4H-silicon carbide, pair made of the F interstitial and a N-on-C substitution (F_i–N_C), 4H polytype, charge +1, spin 1/2, on the quasi-cubic site of C, about Cs symmetry, nucleus: Si with 4 C at 1.87 to 1.88 Å, 3.94 Å from the atom with the most spin, mean of 2 alike by DD-PBE0 on HSE06 geometries (remark: this charge is never the stable one; rough, as it's sensitive to the k-mesh; the isotropic part lacks core polarization) → ²⁹Si isotropic hf coupling (Axx + Ayy + Azz)/3 -4.65 MHz, silicon-29 dipolar hyperfine coupling constant (A∥ − A_iso)/2 -1.39 MHz
silicon (Si), Ta interstitial (Ta_i), charge 0, spin 1/2, about C3v symmetry, nucleus: Si with 4 Si at 2.32 to 2.35 Å, 4.84 Å from the atom with the most spin by r2SCAN on HSE06 geometries (remark: sensitive to the k-mesh; the isotropic part lacks core polarization) → ²⁹Si isotropic hf coupling (Axx + Ayy + Azz)/3 -54.1 MHz, silicon-29 dipolar hyperfine coupling constant (A∥ − A_iso)/2 -4.61 MHz